Calculations on the band of the Si-O stretch of O bonded to Hf and Si (mixed with the Hf-O stretch of O bonded to Hf and Si; one mode per cell) at the reacting site after the step O-HfCl3* + O → O-HfOCl2* + Cl (earlier: HfCl4 binds at O-H and loses Cl as HCl) on (101) surface of α-cristobalite SiO₂ with 4.9 Q³ silanols/nm² (1.6 nm² cell) with r2SCAN+rVV10 (remark: not checked against measurements; the product may have lower forms) yield an infrared intensity (per cell, field normal to the surface) of 240 km/mol.